According to SevenNet-l3i5 (machine-learned potential), Fe3Ni (space group #10) (ε = +2% along [100], all other strain components zero) has a strain energy E_s of 4.354 meV atom⁻¹ and a stress along the uniaxial loading direction (positive for tension) of 5.853 GPa.

According to rev-vdW-DF2, ZrSn3S7Te (space group P3m1) (-1.6% uniaxial strain along [1-100]) has a mean atomic volume of 24 Å³ per atom.